Calculated properties

| compound | symmetry | case | functional | remark | result |
|---|---|---|---|---|---|
| MgS | Pmmn | - | HSEsol | - | calculated maximum gap around the Fermi energy 4.314 eV; calculated HOMO-LUMO energy gap ΔE_HL 4.314 eV |
| monoclinic Y3Rh8Ga | Cm, no. 8 | neutral Rh monovacancy (V_Rh) (site 1 of 4), 36-atom host supercell, chemical potentials taken from the elemental phases | PET-OMAD-S (machine-learned potential) | - | defect formation enthalpy ΔH_f 1.44 eV |
| tetragonal Ca2ZnNSb | P4/mmm, no. 123 | - | DFT-PBEsol | - | density of electronic states g(E) within roughly 0.4 eV on either side of the Fermi level 0.119 states/eV per atom; VRH shear modulus G 48.63 GPa; E_Hill 118.5 GPa; elastic stiffness coefficient c11 129.0 GPa; elastic stiffness coefficient c12 17.07 GPa; elastic stiffness coefficient c13 53.01 GPa |
| cubic Na10SrSn12 | I-43m, no. 217 | K-on-Na substitution (K_Na) (4-fold site), 1 out of 20 | r2SCAN+SOC | doubtful: it includes the strain energy of another functional's geometry | substitution energy -0.07 eV |
| tetragonal Pb3SnSe3Te | P4mm, no. 99 | (110) slab, slab thickness = 12.6 Å | HISS | - | calculated energy gap 0.88 eV |
| monoclinic VPt3S2Se6 | Pm, no. 6 | two-dimensional crystal, 1L nanosheet | DFT (LDA) | - | net magnetization 0.07 Bohr magnetons per atom |
| tetragonal ZrPd14Au | P4/mmm, no. 123 | neutral Pd monovacancy (V_Pd) (site 5 of 5), simulation box of 32 atoms | DFT-PBEsol | - | density of electronic states g(E) within roughly 0.4 eV on either side of the Fermi level 1.204 states/eV per atom |
| monoclinic TaPt2Se5Te | Cm, no. 8 | S-on-Te substitution (S_Te), 1 out of 6 | r2SCAN+D3(BJ) | - | unit-cell parameter a 13.40 angstrom; lattice parameter b 3.634 angstrom; c 8.567 angstrom; ⟨d⟩ from the doped site to its 3 NNs 2.474 angstrom; relative change in volume per atom -0.678 % |
| rhombohedral Sb4Te3 | R-3m, no. 166 | (11-20) slab, slab thickness = 6.5 Å | DFT-r2SCAN | - | mean nearest-neighbour distance 2.830 angstrom; separation of the film's two opposite outermost atomic planes 4.413 angstrom; min. internuclear distance 2.733 angstrom |
| monoclinic Zr6MoAg | C2/m, no. 12 | Re-on-Mo substitution (Re_Mo), 1 out of 4 | r2SCAN+SOC | - | density of electronic states g(E) within roughly 0.4 eV on either side of the Fermi level 1.000 states/eV per atom |
| trigonal NbS | P3m1, no. 156 | Ga-on-Nb substitution (Ga_Nb), 1 out of 18 | r2SCAN+rVV10 | - | density of electronic states g(E) within roughly 0.4 eV on either side of the Fermi level 0.582 states/eV per atom |
| Ge4SSe3 | - | sheet | HSEsol | - | calculated maximum gap around the Fermi energy 1.340 eV; calculated HOMO-LUMO energy gap ΔE_HL 1.340 eV |
| rhombohedral RuCo2PtAl4 | R-3m, no. 166 | (11-20) slab, slab thickness = 10.3 Å | DFT-PBEsol | doubtful | density of electronic states g(E) within roughly 0.2 eV on either side of the Fermi level 0.486 states/eV per atom |
| trigonal Pb2CdI6 | P-31m, no. 162 | - | HSE06+D3 | - | calculated lowest direct bandgap 3.305 eV |
| CuPt-ordered In2PAs | R3m | (11-20) surface, 4.2 Å film | DFT-r2SCAN | - | conduction band minimum below the vacuum level 3.49 eV |
| trigonal Pt2ZnGe2 | P-3m1, no. 164 | - | LDA (VWN) | - | calculated energy gap 0.00 eV |